Computed values

- Sb(BO3)(TeO3) (space group P31c), wavelength: 1064: at 1064 nm, r2SCAN carried to HSE06's gap by Miller's rule largest effective NLO coefficient among phase-matching directions at 1064 nm 4.78 pm/V, nonlinear optical figure of merit d²/n³ for phase matching at 1064 nm 3.22 pm²/V², powder d_eff (λ = 1064 nm) 6.25 pm/V, maximum SHG coefficient d for parallel pump and harmonic polarizations at 1064 nm 8.32 pm/V
- rhombohedral YAl₃B₃O₁₂H₃ (space group R3, #146), wavelength: 1064: at 1064 nm, r2SCAN carried to HSE06's gap by Miller's rule largest effective NLO coefficient among phase-matching directions at 1064 nm 1.68 pm/V, nonlinear optical figure of merit d²/n³ for phase matching at 1064 nm 0.57 pm²/V², powder d_eff (λ = 1064 nm) 1.36 pm/V, maximum SHG coefficient d for parallel pump and harmonic polarizations at 1064 nm 1.97 pm/V